Cu3Au-type PtNi3: calculated and measured properties

Lattice constant a
- experiment: 3.67 Å (cP4)
- experiment: 3.65 Å (L1_2)
- calculated, DFT-PBEsol: 3.6 Å
- calculated, DFT-PBE: 3.655 Å
- calculated, DFT-r2SCAN: 3.623 Å

Net moment
- experiment: 0.415 μB (saturation moment per atom, Cu3Au type, 0 K, ordered state)
- experiment: 0.38 μB (saturation moment per atom, Cu3Au type (L1_2), ordered, annealed, ordered; extrapolated to 0 K)
- calculated, rVV10: 0.616 μB/atom
- calculated, DFT-PBE: 0.615 μB/atom
- calculated, DFT-PBEsol: 0.596 μB/atom
- calculated, LAK: 0.769 μB/atom
- calculated, r2SCAN+rVV10: 0.709 μB/atom
- calculated, DFT-HSE06: 0.711 μB/atom
- calculated, DFT (LDA): 0.545 μB/atom
- calculated, AM05: 0.565 μB/atom
- calculated, LDA (VWN): 0.519 μB/atom
- calculated, vdW-DF-cx: 0.569 μB/atom
- calculated, optB86b-vdW: 0.571 μB/atom
- calculated, DFT-r2SCAN: 0.712 μB/atom
- calculated, revTPSS: 0.638 μB/atom
- calculated, TM: 0.643 μB/atom